We ran r2SCAN+rVV10 with HSE06 band edges on F-43m CuCl(110) on R-3m B6P(10-11) and found that its valence offset (film less substrate) is 0.421 eV and its conduction offset (film less substrate) is -0.419 eV. We ran r2SCAN+rVV10 with HSE06 band edges on the gallium(II) sulfide (0001) (P6_3/mmc)/zirconia(111) (Fm-3m) interface, coincidence cell 2 and found that its valence offset (film less substrate) is 1.83 eV and its conduction offset (film less substrate) is -0.887 eV. When the potassium bismuth sulfide (10-14) (R-3m)/BaMg2P2(10-11) (P-3m1) interface is calculated with r2SCAN+rVV10 with HSE06 band edges, the valence offset (film less substrate) is -0.996 eV and the conduction offset (film less substrate) is -1.06 eV. When the magnesium silicon arsenide (101) (I-42d)/InGaO3(11-20) (P6_3/mmc) interface is calculated with r2SCAN+rVV10 with HSE06 band edges, the valence offset (film less substrate) is 2.38 eV and the conduction offset (film less substrate) is 0.837 eV. We ran r2SCAN+rVV10 with HSE06 band edges on Fm-3m RbCl(110) on R3m BaTiO3(11-20) and found that its valence offset (film less substrate) is -1.02 eV and its conduction offset (film less substrate) is 1.60 eV. We ran r2SCAN+rVV10 with HSE06 band edges on the potassium lanthanum sulfide (0001) (R-3m)/molybdenum ditelluride (0001) (P6_3/mmc) interface, coincidence cell 2 and found that its valence offset (film less substrate) is 0.627 eV and its conduction offset (film less substrate) is 2.86 eV. We ran r2SCAN+rVV10 with HSE06 band edges on the InGaP2(100) (P-4m2) [zincblende (110)]/Sr4P2O(001) (I4/mmm) interface and found that its valence offset (film less substrate) is -0.167 eV and its conduction offset (film less substrate) is -0.292 eV. When C2/c SrSiO3(100) on Fd-3m Gd2Sn2O7(110), fit 2 is calculated with r2SCAN+rVV10 with HSE06 band edges (remark: 4f levels left out), the valence offset (film less substrate) is 0.0744 eV and the conduction offset (film less substrate) is 1.98 eV.